Calculated properties

At the PBEsol level, a neutral platinum monovacancy (site 2 of 3) in a sheet of Pt3V2S3Se7 (30-atom supercell) (remark: doubtful: it relaxed to a cell whose proportions differ from the given one's by over 8%) shows a net spin magnetisation per cell of 3.505 μB and a maximum atom-resolved spin moment of 1.065 μB.